compound	case	method	remark	result
gas-phase reaction [Y(iBu)3]2 → 2 Y(iBu)3	-	a collision-limit estimate on PBE0-D3(BJ)	not checked against measurements	upper-limit estimate of log10(k∞ / s⁻¹) at T = 200 °C -1.2; upper-limit estimate of log10(k∞ / s⁻¹) at T = 300 °C 2.7; upper-limit estimate of log10(k∞ / s⁻¹) at T = 400 °C 5.4
gas-phase reaction SiMe3Br → SiMe3 + Br	-	a collision-limit estimate on r²SCAN-D4//PBE0-D3(BJ)	not checked against measurements	upper-limit estimate of log10(k∞ / s⁻¹) at T = 200 °C -28.3; upper-limit estimate of log10(k∞ / s⁻¹) at T = 300 °C -20.4; upper-limit estimate of log10(k∞ / s⁻¹) at T = 400 °C -14.9
gas-phase reaction [ZnCl(SMe)]2 → 2 ZnCl(SMe)	-	a collision-limit estimate on ωB97M(2)//PBE0-D3(BJ)	not checked against measurements	upper-limit estimate of log10(k∞ / s⁻¹) at T = 200 °C 4.5; upper-limit estimate of log10(k∞ / s⁻¹) at T = 300 °C 7.1; upper-limit estimate of log10(k∞ / s⁻¹) at T = 400 °C 8.9
gas-phase reaction Al(NMe2)3 → Al(NMe2)2 + NMe2	-	a collision-limit estimate on PBE0-D3(BJ)	not checked against measurements	upper-limit estimate of log10(k∞ / s⁻¹) at T = 200 °C -19.6; upper-limit estimate of log10(k∞ / s⁻¹) at T = 300 °C -12.7; upper-limit estimate of log10(k∞ / s⁻¹) at T = 400 °C -7.8
gas-phase reaction HfF(NMe2)3 → HfF(NMe2)2 + NMe2	-	a collision-limit estimate on ωB97M(2)//PBE0-D3(BJ)	not checked against measurements	upper-limit estimate of log10(k∞ / s⁻¹) at T = 200 °C -23.8; upper-limit estimate of log10(k∞ / s⁻¹) at T = 300 °C -16.2; upper-limit estimate of log10(k∞ / s⁻¹) at T = 400 °C -10.9
gas-phase reaction Ti(NHEt)(NMe2)3 → Ti(NMe2)3 + NHEt	-	a collision-limit estimate on PBE0-D3(BJ)	not checked against measurements	upper-limit estimate of log10(k∞ / s⁻¹) at T = 200 °C -17.9; upper-limit estimate of log10(k∞ / s⁻¹) at T = 300 °C -11.4; upper-limit estimate of log10(k∞ / s⁻¹) at T = 400 °C -6.8
the gas-phase reaction SiF3(OEt) → SiF2(OEt) + F	-	a collision-limit estimate on ωB97M-V//PBE0-D3(BJ)	not checked against measurements	upper-limit estimate of log10(k∞ / s⁻¹) at T = 200 °C -57.5; upper-limit estimate of log10(k∞ / s⁻¹) at T = 300 °C -44.4; upper-limit estimate of log10(k∞ / s⁻¹) at T = 400 °C -35.1
the gas-phase reaction Zn(NCO)2 → Zn(NCO) + NCO	-	a collision-limit estimate on CCSD(T)//PBE0-D3(BJ)	not checked against measurements	upper-limit estimate of log10(k∞ / s⁻¹) at T = 200 °C -30.0; upper-limit estimate of log10(k∞ / s⁻¹) at T = 300 °C -21.5; upper-limit estimate of log10(k∞ / s⁻¹) at T = 400 °C -15.6
the gas-phase reaction [PbMe2]2 → 2 PbMe2	-	a collision-limit estimate on CCSD(T)//PBE0-D3(BJ)	not checked against measurements	upper-limit estimate of log10(k∞ / s⁻¹) at T = 200 °C 11.9; upper-limit estimate of log10(k∞ / s⁻¹) at T = 300 °C 12.9
gas-phase reaction ScHCl2 → ScCl2 + H	-	a collision-limit estimate on CCSD(T)//PBE0-D3(BJ)	not checked against measurements	upper-limit estimate of log10(k∞ / s⁻¹) at T = 200 °C -16.6; upper-limit estimate of log10(k∞ / s⁻¹) at T = 300 °C -10.9; upper-limit estimate of log10(k∞ / s⁻¹) at T = 400 °C -6.9
gas-phase reaction W(CO)5(CNMe) → W(CO)4(CNMe) + CO	CNMe: methyl isocyanide	a collision-limit estimate on ωB97M(2)//PBE0-D3(BJ)	not checked against measurements	upper-limit estimate of log10(k∞ / s⁻¹) at T = 200 °C -1.9; upper-limit estimate of log10(k∞ / s⁻¹) at T = 300 °C 1.9; upper-limit estimate of log10(k∞ / s⁻¹) at T = 400 °C 4.5
gas-phase reaction GaMe2(Me-amd) → GaMe2 + Me-amd	Me-amd: N,N'-dimethylacetamidinato	a collision-limit estimate on ωB97M-V//PBE0-D3(BJ)	not checked against measurements; unsure, as CCSD(T) disagrees	upper-limit estimate of log10(k∞ / s⁻¹) at T = 200 °C -24.7; upper-limit estimate of log10(k∞ / s⁻¹) at T = 300 °C -17.0; upper-limit estimate of log10(k∞ / s⁻¹) at T = 400 °C -11.5
gas-phase reaction ZnMe(OSiH3) → ZnMe + OSiH3	-	a collision-limit estimate on PBE0-D3(BJ)	not checked against measurements	upper-limit estimate of log10(k∞ / s⁻¹) at T = 200 °C -30.6; upper-limit estimate of log10(k∞ / s⁻¹) at T = 300 °C -22.2; upper-limit estimate of log10(k∞ / s⁻¹) at T = 400 °C -16.3
the gas-phase reaction ZrCl3(NSi2H6) → ZrCl3 + NSi2H6	NSi2H6: disilylamido	a collision-limit estimate on ωB97M(2)//PBE0-D3(BJ)	not checked against measurements	upper-limit estimate of log10(k∞ / s⁻¹) at T = 200 °C -30.8; upper-limit estimate of log10(k∞ / s⁻¹) at T = 300 °C -22.0; upper-limit estimate of log10(k∞ / s⁻¹) at T = 400 °C -15.9
the gas-phase reaction HfCp2Me2 → HfCp2Me + Me	-	a collision-limit estimate on ωB97M-V//PBE0-D3(BJ)	not checked against measurements	upper-limit estimate of log10(k∞ / s⁻¹) at T = 200 °C -12.6; upper-limit estimate of log10(k∞ / s⁻¹) at T = 300 °C -7.1; upper-limit estimate of log10(k∞ / s⁻¹) at T = 400 °C -3.3
the gas-phase reaction ZrEtCl3 → ZrCl3 + Et	-	a collision-limit estimate on ωB97M(2)//PBE0-D3(BJ)	not checked against measurements	upper-limit estimate of log10(k∞ / s⁻¹) at T = 200 °C -11.5; upper-limit estimate of log10(k∞ / s⁻¹) at T = 300 °C -6.2; upper-limit estimate of log10(k∞ / s⁻¹) at T = 400 °C -2.5